DFT results

Calculations on tetragonal CN₂Nb₄ (I4/mmm, No. 139) with DFT (PBEsol) yield a volume of 11.9 Å³ per atom.
With r2SCAN meta-GGA, we obtain for BiSbSiO5 (P21) a volume of 17.3 Å³ per atom.